{"formula": "Co", "case": "(0001) surface slab, thickness of about 10 Å, with substitution of the outermost Co by Cu", "xc": "DFT-LDA", "workfunction [eV]": 5.18}